First-principles data

Gd2Mo2O7 (I41/a); r2SCAN+U; other spins edge below the valence band top 2.10 eV; other spins edge above the conduction band bottom 1.30 eV
ZnCo6P4 (P-6m2); r2SCAN meta-GGA; nearest neighbours (Co–P) 2.16 Å; nearest neighbours (Zn–P) 2.66 Å
HfNaRbCl6 (P-31c); r2SCAN+rVV10; nearest neighbours (Hf–Cl) 2.46 Å; nearest neighbours (Na–Cl) 2.76 Å; nearest neighbours (Rb–Cl) 3.23 Å
RuAlBa2O6 (Fm-3m); r2SCAN meta-GGA; mean Bader basin volume (Ba) 19.6 Å³; mean Bader basin volume (Al) 3.4 Å³; mean Bader basin volume (Ru) 9.8 Å³; mean Bader basin volume (O) 11.8 Å³